Computed values

reaction WF6(gas) + 3/2 N2H4(gas) ⟶ W(solid) + 3/2 N2(gas) + 6 HF(gas); ωB97M-V with measured sublimation enthalpies (remark: this method missed its lab check); reaction enthalpy at 298 K: 0.65 eV